Calculated properties

- gaseous Os(PF3)5: ωB97M-V//PBE0-D3(BJ) ground-state spin multiplicity 1
- an O vacancy with added N near the interface of amorphous Al2O3 on amorphous In3GaZn2O8, 6.7 Å into the amorphous In3GaZn2O8 from interface 2: HSE06 (remark: one site in one model; shallow levels aren't counted; includes a wider rearrangement of the stack) stable charge with the Fermi level at the VBM of amorphous In3GaZn2O8 4 e, stable charge with the Fermi level at the CBM of amorphous In3GaZn2O8 -1 e
- amorphous In-Ga-Zn-O (In:Ga:Zn = 2:1:2), In atom (bonded to 5 O and 1 H; to 5 O without the defect; 2.00 Å from the defect) at interstitial H (charge -1; as H on metal; nearest metals In at 1.8 Å, In at 2.0 Å, In at 3.0 Å, Ga at 3.0 Å and Zn at 3.2 Å): HSE06 on r2SCAN geometries (remark: such values missed their lab check, which had only other elements; a learned potential made the glass; usually not the lowest form at this charge) quadrupole coupling C_Q of ¹¹⁵In -188 MHz
- gas-phase ion-pair formation e⁻ + InCl2(dmae) → InCl(dmae)⁺ + Cl⁻ + e⁻, dmae: 2-dimethylaminoethoxo: r2SCAN-D4//ωB97X-D3(BJ) (remark: not checked against measurements) thermochemical threshold energy at 0 K 6.99 eV